{"formula": "ferroelectric orthorhombic HfO2", "case": "defect pair of F replacing O and F replacing O, charge +1, spin 1/2, on the O site with 3 Hf at a mean 2.10 Å and the O site with 3 Hf at a mean 2.10 Å, about C1 symmetry, nucleus: Hf with 5 O at 2.05 to 2.31 Å and 2 F at 2.17 to 2.31 Å, with the most spin", "xc": "hybrid DFT (HSE06)", "remark": "this charge is never the stable one; the electron may be partly the host's own", "net spin on the atom (in its Voronoi cell) [electrons]": 0.275, "net s spin on the atom (in its PAW sphere) [electrons]": 0.002, "net p spin on the atom (in its PAW sphere) [electrons]": 0.003, "net d spin on the atom (in its PAW sphere) [electrons]": 0.244}
{"formula": "cubic Y2O3", "sg": "Ia-3, cubic", "case": "defect pair of F replacing O and F replacing O, charge +1, spin 1/2, about C1 symmetry, nucleus: Y with 6 O at 2.28 to 2.33 Å, 3.89 Å from the atom with the most spin", "xc": "hybrid DFT (HSE06)", "remark": "this charge is never the stable one", "net spin on the atom (in its Voronoi cell) [electrons]": 0.090, "net s spin on the atom (in its PAW sphere) [electrons]": 0.005, "net p spin on the atom (in its PAW sphere) [electrons]": 0.009, "net d spin on the atom (in its PAW sphere) [electrons]": 0.044, "net f spin on the atom (in its PAW sphere) [electrons]": 0.002}
{"formula": "rutile SnO2", "sg": "P4_2/mnm, tetragonal", "case": "Mn replacing Sn, charge +1, spin 2, about C2v symmetry, nucleus: Sn with 6 O at 2.06 to 2.09 Å, 3.16 Å from the atom with the most spin, mean of 2 alike", "xc": "r²SCAN on HSE06 geometries", "net spin on the atom (in its Voronoi cell) [electrons]": 0.006}
{"formula": "wurtzite AlN", "sg": "P63mc", "case": "Sc on Al's site next to a vacancy of N, charge -1, spin 1, about Cs symmetry, nucleus: Sc with 3 N at 2.11 to 2.16 Å, part of the defect and with the most spin", "xc": "hybrid DFT (HSE06)", "net spin on the atom (in its Voronoi cell) [electrons]": 0.660, "net s spin on the atom (in its PAW sphere) [electrons]": 0.010, "net p spin on the atom (in its PAW sphere) [electrons]": 0.057, "net d spin on the atom (in its PAW sphere) [electrons]": 0.448}
{"formula": "diamond (C)", "case": "defect pair of a substitutional Be atom and a substitutional Sn atom, charge +1, spin 1/2, about Cs symmetry, nucleus: C with 4 C at 1.50 to 1.55 Å, 1.5 Å from the atom with the most spin, mean of 2 alike", "xc": "r²SCAN on HSE06 geometries", "net spin on the atom (in its Voronoi cell) [electrons]": 0.003}
{"formula": "zincite (ZnO)", "case": "defect pair of Ag replacing Zn and N replacing O, charge -1, spin 1/2, about C3v symmetry, nucleus: Ag with 1 N at 2.14 Å and 3 O at 2.25 to 2.26 Å, part of the defect, 2.14 Å from the atom with the most spin", "xc": "hybrid DFT (HSE06)", "net spin on the atom (in its Voronoi cell) [electrons]": 0.237, "net s spin on the atom (in its PAW sphere) [electrons]": 0.004, "net p spin on the atom (in its PAW sphere) [electrons]": 0.015, "net d spin on the atom (in its PAW sphere) [electrons]": 0.175, "net f spin on the atom (in its PAW sphere) [electrons]": 0.001}
{"formula": "β-Si3N4", "case": "Os replacing Si, charge +2, spin 1, about Cs symmetry, nucleus: Si with 4 N at 1.71 to 1.76 Å, 3.02 Å from the atom with the most spin, mean of 2 alike", "xc": "DD-PBE0 on HSE06 geometries", "remark": "the ground state is unsure", "net spin on the atom (in its Voronoi cell) [electrons]": 0.011}
{"formula": "hexagonal La2O3", "sg": "P-3m1, trigonal", "case": "Fe replacing La, charge +1, spin 3, about Cs symmetry, nucleus: La with 7 O at 2.32 to 2.73 Å, 3.38 Å from the atom with the most spin, mean of 2 alike", "xc": "PBEsol on HSE06 geometries", "remark": "not a gapped ground state in this method", "net spin on the atom (in its Voronoi cell) [electrons]": 0.006}